{"compound": "Nb2PdPtGe2", "space_group": "Pmc21, no. 26", "method": "r2SCAN meta-GGA", "mean distance from Pd to its 4 nearest neighbours [Å]": 2.481}